Computed values

CoNi4 (R-3m), uniaxial [0001] strain of +2.4%, laterally clamped
functional: DFT (PBEsol)
total magnetic moment per atom: 0.84 μB/atom

LaFeO3 (R-3c), ↑↓↑↓ spin order
functional: DFT (PBEsol)
total magnetic moment per atom: 0.00 μB/atom
experiment: LaFeO3 (orthorhombic perovskite, Pnma): saturation moment per atom 0.0088 μB (single crystal, in a saturating field, weak ferromagnetic moment of canted antiferromagnet, bulk)

cubic CoO (Fm-3m), (110) plane strained biaxially by +1.6%, remaining dimensions unchanged
functional: DFT-LDA
remark: not the ground state
total magnetic moment per atom: 1.28 μB/atom

Hf5TaVC3 (P3m1)
functional: DFT (PBEsol)
total magnetic moment per atom: 0.10 μB/atom